AgCrTiS₄ (P2/m), Ni-on-Cr substitution (Ni_Cr), 1/4 substitution; HSE06 hybrid DFT (remark: doubtful: it includes the strain energy of another functional's geometry); substitution energy 1.83 eV
orthorhombic perovskite LaInO₃, Lu-on-La substitution (Lu_La), 1/8 substitution; HSE06 hybrid DFT (remark: doubtful: it includes the strain energy of another functional's geometry); substitution energy 0.39 eV
CaAuIn₂ (Cmcm), Sr-on-Ca substitution (Sr_Ca), 1/8 substitution; HSE06 hybrid DFT; substitution energy 0.05 eV
Ga₇P₄As₃ (Imm2), Al-on-Ga substitution (Al_Ga) (next to 3 As and 1 P), 1/14 substitution; DFT-LDA (remark: doubtful: it includes the strain energy of another functional's geometry); substitution energy -0.32 eV